First-principles data

Au (Fm-3m), free-standing 1.19 nm thick (111) film, 5 atomic layers, with 6.8 N atoms/nm² adsorbed in an ordered layer on the top face, 300 K, current along [10-1] / PBEsol on rescaled r2SCAN geometries (remark: not checked against measurements) / ballistic conductance per width (Fermi level shifted by -0.2 eV) 8.37 G₀/nm / ballistic conductance per width (Fermi level shifted by -0.1 eV) 8.68 G₀/nm / ballistic conductance per width (Fermi level shifted by +0.1 eV) 8.32 G₀/nm / ballistic conductance per width (Fermi level shifted by +0.2 eV) 7.88 G₀/nm
MoSi2 (moly disilicide) (I4/mmm), isolated 1.19 nm thick (101) slab, 12 atomic layers, Si termination top and bottom, bulk-truncated d12(Si–Mo) = 0.99 Å, ordered F adatoms (7.4 nm⁻²) on the top face only, 300 K, I ∥ [1-1-1] / PBEsol on rescaled r2SCAN geometries (remark: not checked against measurements) / ballistic conductance per width 3.77 G₀/nm / ballistic conductance per cross-sectional area 0.247 ×10¹⁵ S/m² / ratio to the bulk's ballistic conductance per area 1.59 / ratio to the bulk's conductivity (at the same constant relaxation time) 0.806 / ratio to the clean film's ballistic conductance (along the same crystal direction) 0.595
OsAl (Pm-3m), free-standing 0.43 nm thick (111) film, 5 atomic layers, both faces Al-terminated, 300 K, current along [10-1] / RPBE on rescaled r2SCAN geometries (remark: not checked against measurements; functionals differ widely on its moments) / ballistic conductance per width (Fermi level shifted by -0.2 eV) 6.48 G₀/nm / ballistic conductance per width (Fermi level shifted by -0.1 eV) 6.53 G₀/nm / ballistic conductance per width (Fermi level shifted by +0.1 eV) 5.41 G₀/nm / ballistic conductance per width (Fermi level shifted by +0.2 eV) 4.83 G₀/nm
Os2Al3 (I4/mmm), isolated 3.09 nm thick (101) slab, 51 atomic planes, both surfaces truncated at the Al plane 0.59 Å above the next Al plane, current in the [1-1-1] direction at 300 K / r²SCAN (remark: not checked against measurements; magnetic here, unlike the bulk, perhaps spuriously; functionals differ widely on its moments) / ballistic conductance per width 7.45 G₀/nm / ballistic conductance per cross-sectional area 0.187 ×10¹⁵ S/m² / ratio to the bulk's ballistic conductance per area 0.622 / ratio to the bulk's conductivity (at the same constant relaxation time) 0.456 / share of the ballistic conductance in the majority spin channel 51 %